| Compound | Space group | System | Theory | Remark | Result |
|---|---|---|---|---|---|
| Pd | Fm-3m, No. 225 | nitrogen in an interstitial position (N_{i}), most stable site, N taken from NH3 with release of H2 | RPBE on rescaled r²SCAN geometries | the same calculation in r2SCAN missed its lab check on heats of solution; run without spin, though r2SCAN would give the crystal moments | solution energy without ZPE correction 2.48 eV; solution energy E_sol with r²SCAN ZPE 2.08 eV |
| Cl⁻ + TaCl⁺ ion-pair channel of gas-phase TaCl2 under electron impact | - | - | r²SCAN-D4//ωB97X-D3(BJ) | not checked against measurements; a ground state's spin is unsure | thermochemical onset at 0 K 9.04 eV |